r2SCAN-D4//ωB97X-D3(BJ) predicts that the gas-phase ion-pair formation e⁻ + HfMeCl → HfCl⁺ + CH3⁻ + e⁻ (remark: not checked against measurements) has a thermochemical threshold energy at 0 K of 10.05 eV. HSE06 ΔSCF on r2SCAN geometries gives an O atom (neighbours Zn at 2.00 Å (which has 4 O), In at 2.13 Å (5 O), Zn at 2.14 Å (4 O), Zn at 2.14 Å (5 O); 2.81 Å from the defect) at an O vacancy holding one H (charge +1; as H on metal; the missing O was bonded to 2 In and 1 Zn; nearest metals Zn at 1.8 Å, In at 2.0 Å, In at 2.3 Å, In at 3.3 Å and Zn at 3.5 Å) in non-crystalline In–Ga–Zn oxide with [In]:[Ga]:[Zn] = 2:1:3 (remark: not checked against measurements; a learned potential made the glass; without the cell's charged background, about 0.2 eV higher per unit of positive charge) a core-level O 1s binding-energy shift (relative to its element's mean in the defect-free film) of -0.27 eV. PBE0-D3(BJ)//ωB97X-D3(BJ) gives dissociative electron attachment to gas-phase TaCl3Br2 yielding Cl⁻ and TaCl2Br2 (remark: not checked against measurements) a thermochemical threshold energy at 0 K of 0.08 eV. r2SCAN on r2SCAN+rVV10 geometries predicts that a surface Mo atom (bonded to O and 10 Mo, and to Cl of the adsorbate; 1.1 Å below the adsorbate-free surface's top heavy atom; one of 2 alike) beside reacted SiHCl3 (split into Cl2HSi (on O) and Cl (on Mo)) on p(2×1)-O/Mo(110) (0.5 ML, threefold hollow) (adsorbate coverage of 0.89 per nm²) (remark: other products may be lower) has a Bader charge of Mo (ground state) of 0.49 e, a Bader charge of Mo (with the core hole, counting its charge) of 0.04 e and a range of the initial-state Mo 3d5/2 shifts over the like atoms (highest less lowest) of 0.06 eV.